Calculated properties

With r²SCAN, we obtain for monoclinic neodymium orthotantalate (C2/c, #15) an electron mass (at 17° from the normal to the ab plane) of 0.84 m_e, an electron mass (along b) of 1.3 m_e and an electron mass (at 17° from a) of 1.8 m_e. With r²SCAN, we obtain for monoclinic KBS$_4$O$_{12}$Cl$_4$ (Cc, #9) an electron mass (at 18° from the normal to the bc plane) of 1.1 m_e, an electron mass (at 18° from c) of 11 m_e and an electron mass (along b) of 13 m_e. With r2SCAN+rVV10, we obtain for triclinic Na$_2$CuPuCl$_8$ (P$\bar{1}$, #2) an electron mass (at 13° from the normal to the ab plane) of 35 m_e. With r2SCAN+rVV10, we obtain for rhombohedral Cs$_4$BeSb$_2$ (R$\bar{3}$m, #166) an electron mass (in the ab plane) of 0.43 m_e and an electron mass (along c) of 0.31 m_e. Calculations on tetragonal AlZrSbO$_6$ (P4$_2$nm, #102) with r²SCAN yield an electron mass (in the ab plane) of 1.5 m_e and an electron mass (along c) of 0.56 m_e. Calculations on tetragonal SrAg$_2$SeS (I4cm, #108) with r2SCAN+rVV10 yield an electron mass (in the ab plane) of 0.25 m_e and an electron mass (along c) of 0.24 m_e. With r2SCAN+U+rVV10, we obtain for trigonal KAgMoCl$_6$ (P$\bar{3}$1c, #163) an electron mass (in the ab plane) of 1.0 m_e and an electron mass (along c) of 3.0 m_e. Calculations on monoclinic Rb$_2$Ag$_2$SiS$_4$ (C2/c, #15) with r2SCAN+rVV10 yield an electron mass (at 8° from the normal to the ab plane) of 0.29 m_e, an electron mass (along b) of 0.42 m_e and an electron mass (at 8° from a) of 0.46 m_e.